Computed values

Ca2NiSi3(112) surface (Fddd), no spin
functional: DFT (PBEsol)
surface energy: 1.13 J/m²